Computed values

With PBEsol+D3, we obtain for a (11-20)-oriented rhombohedral ordered Ga0.8Al0.2Sb surface (#160) (8.8 Å thick film) an ionization potential (IP) of 4.54 eV.